Computed values

* α-quartz SiO2(10-10) with 7.6 vicinal silanols per nm², reaction O-H* + InMe3 → O-InMe2* + CH4 (first ligand exchange), 1.31 nm² cell: r2SCAN+rVV10 (remark: not checked against measurements) adsorption energy before reaction (negative if bound) -0.80 eV, reaction energy (from the separated reactants to the separated products) -2.16 eV, reaction energy (from the separated reactants to the adsorbed products, before desorption) -2.35 eV, desorption energy of the gaseous product 0.19 eV
* isopropyl anion formation by dissociative electron capture on gas-phase Sc(iPr)Cl2, with neutral ScCl2: ωB97M-V//ωB97X-D3(BJ) (remark: not checked against measurements; unsure, as CCSD(T) disagrees) thermochemical threshold energy at 0 K 2.94 eV
* gas-phase ion-pair formation e⁻ + Hdmamp → dmamp⁺ (rearranged) + H⁻ + e⁻, parent molecule: 1-dimethylamino-2-methyl-2-propanol, dmamp: 1-dimethylamino-2-methyl-2-propoxyl radical: CCSD(T)//ωB97X-D3(BJ) (remark: not checked against measurements) thermochemical threshold energy at 0 K 8.39 eV
* amorphous InGaZnO_x (In/Ga/Zn molar ratio 1/3/6), 11 O atoms (those within 4 Å of the defect) at an O vacancy (charge 0; the missing O was bonded to 1 In, 1 Ga and 2 Zn; nearest metals In at 1.6 Å, Ga at 1.9 Å, Zn at 2.1 Å, Zn at 2.1 Å and Zn at 3.5 Å): r2SCAN meta-GGA (remark: not checked against measurements; a learned potential made the glass) mean initial-state O 1s binding-energy shift (relative to the same atoms without the defect) 0.12 eV
* baddeleyite (ZrO2), gold atom occupying a zirconium lattice site, total spin moment of 0 μB in the -1 charge state and 1 μB in the -2 charge state: r2SCAN meta-GGA (remark: such barriers missed their lab check, and real ones can be far lower) Marcus capture barrier (electron capture at charge -1) 0.03 eV
* V_O + 2 H near the m-HfO2(001)/a-SiO2 interface, 5.9 Å from interface 1, on the monoclinic HfO2 side: r2SCAN meta-GGA (remark: one site in one model; a metastable level in HSE06; its depth differs with its charge; the same calculation in HSE06 missed its lab check) transition level above valence band of monoclinic HfO2 (+2/+1) 4.31 eV, transition level above valence band of monoclinic HfO2 (+1/0) 2.28 eV, transition level above valence band of monoclinic HfO2 (0/-1) 4.57 eV, transition level above valence band of monoclinic HfO2 (-1/-2) 4.43 eV
* single N atom on free-standing graphene, divacancy with 4 rim C → O substitutions, at the top of the permeation barrier: r2SCAN+rVV10 (remark: bonds of the sheet break open) distance from the sheet's mid-plane 1.21 Å, Bader charge of N -0.83 e, magnetic moment in the PAW sphere of N 0.04 μB, shortest distance from the guest N to the sheet's C 1.26 Å, largest displacement of an atom of the sheet 2.07 Å, deformation energy of the sheet 3.72 eV
* F/Si(100) at a coverage of 13.5 atoms/nm² (starting from the clean p(2×2) buckled-dimer surface), one impact of a neutral 25 eV Ne atom, normal incidence, aimed 0.1 Å from the highest Si atom, on a line passing 1.30 Å from an F 0.8 Å above the top and 1.50 Å from an F 0.6 Å above the top, slab at 0 K: r2SCAN molecular dynamics (remark: not checked against measurements; one trajectory, not a mean) kinetic energy of the reflected Ne 5.60 eV, share of its energy that the reflected Ne keeps 22.4 %, exit angle of the reflected Ne (from the normal) 39 degrees, scattering angle of the reflected Ne (from its incident direction) 141 degrees
* cleavage of the Si-N bond in Si(NH2)(OH)2-NH2 (Si3N4 cluster model) by aqueous HF in the presence of H3PO4, associative mechanism, 3 additional explicit waters, preformed etchant complex at 1 mol/L: r2SCAN-D4/SMD//B3LYP-D4 (remark: this method missed its lab check) Gibbs energy of the third intermediate relative to the separated reactants (adduct, 25 °C) -94.8 kJ/mol, Gibbs energy of the fourth transition state relative to the separated reactants (Si-N breaks, 25 °C) -49.4 kJ/mol, Gibbs energy of the product complex relative to the separated reactants (25 °C) -123.3 kJ/mol
* Ga,V-codoped polar orthorhombic ZrO2 (Pca2₁) with 9.38% Ga and 9.38% V on the cation sites, unstressed, disorder represented by a single Zr26Ga3V3O64 quasirandom cell: GGA-PBEsol (remark: not checked against measurements) Hill bulk modulus 167 GPa, Hill shear modulus 69 GPa
* hydroxylated wurtzite ZnO(10-10) with 3.0 on-top OH, 3.0 μ-OH and 3.0 H2O per square nanometre, surface O atom (bonded to H and Zn, and to Ga of the adsorbate; donating an H bond to O; level with the adsorbate-free surface's top heavy atom) beside the adsorbed product of the step O-H* + GaMe3 → O-GaMe2* + CH4, coverage = 0.75/nm2: r2SCAN on r2SCAN+rVV10 geometries (remark: the product may have lower forms) Bader charge of O (ground state) -1.32 e, Bader charge of O (with the core hole, counting its charge) -1.04 e
* hexagonal Re in #194, free-standing wire, 0.97 nm across and running along [2-1-10],, periodic cell of 14 atoms, current parallel to the wire, at 300 K: r2SCAN meta-GGA (remark: not checked against measurements) ballistic conductance 13.1 G₀, ballistic conductance per cross-sectional area 1.36 ×10¹⁵ S/m², ratio to the bulk's ballistic conductance per area 1.22, ratio to the bulk's conductivity (at the same constant relaxation time) 1.11